Simulation summary

Cl2 Ni2 O3 Te1 (P21/m) by r2SCAN+U+rVV10 → density ρ 4.69 g cm⁻³, E_compound − E_competing phases 18 meV per atom
YAlCO (P63mc) by r2SCAN+rVV10 → density ρ 4.49 g cm⁻³, E_compound − E_competing phases 19 meV per atom, E_coh 6.53 eV/atom
Ag5 Ga1 (C2/m) by r2SCAN → density ρ 9.88 g cm⁻³, E_compound − E_competing phases 15 meV per atom, E_coh 2.86 eV/atom, Fermi-level density of states 0.28 per eV per atom
Zr2Si (I4/mcm) by r2SCAN → density ρ 6.01 g cm⁻³, E_compound − E_competing phases -46 meV per atom, E_coh 6.17 eV/atom, Fermi-level density of states 0.44 per eV per atom; vs observed: density = 6.04 g/cm³ (Al2Cu type)
cadmium diarsenide (I4122) by r2SCAN → density ρ 5.71 g cm⁻³, E_compound − E_competing phases -31 meV per atom, E_coh 2.42 eV/atom; vs observed: density = 5.86 g/cm³ (293 K)
Ag1 Ga1 Mg2 Te4 (I-4) by r2SCAN → density ρ 4.74 g cm⁻³, E_compound − E_competing phases 21 meV per atom, E_coh 2.95 eV/atom
Al1 Fe4 Si3 (P4/mmm) by r2SCAN → density ρ 6.71 g cm⁻³, E_compound − E_competing phases 1 meV per atom, E_coh 4.83 eV/atom, Fermi-level density of states 0.28 per eV per atom
Ga1 Hf1 Zn1 (P-6m2) by PBEsol → density ρ 10.65 g cm⁻³, E_compound − E_competing phases 20 meV per atom, Fermi-level density of states 0.35 per eV per atom
Cl6 Hf1 Te4 (P-1) by rev-vdW-DF2 → density ρ 4.46 g cm⁻³, E_compound − E_competing phases 6 meV per atom
Ti3N2 (Immm) by r2SCAN → density ρ 5.03 g cm⁻³, E_compound − E_competing phases 4 meV per atom, E_coh 6.40 eV/atom, Fermi-level density of states 0.46 per eV per atom
Ni3P-type Ta3Ge by r2SCAN → density ρ 14.79 g cm⁻³, E_compound − E_competing phases 19 meV per atom, E_coh 7.25 eV/atom, Fermi-level density of states 0.61 per eV per atom; vs observed: density = 14.83 g/cm³ (Fe3P type, X-ray density, X-ray powder diffraction)
Ba2 Hg1 S3 (Pnma) by r2SCAN+rVV10 → density ρ 5.66 g cm⁻³, E_compound − E_competing phases -6 meV per atom, E_coh 4.15 eV/atom; vs observed: density = 5.59 g/cm³ (measured density)